Formula; Symmetry; Functional; Unscreened plasma energy of the conduction electrons [eV]; Lowest principal unscreened plasma frequency [eV]; Lowest-energy plasmon [eV]; Fraction of incident sunlight absorbed by an opaque specimen [%]; VLT (10 nm film) [%]; Hyperbolic bandwidth [eV]
Ca2 Nb1 Pt3 Si4; P-4m2; DFT (r2SCAN); 3.40; 1.26; 17.43; 42; 22; 0.00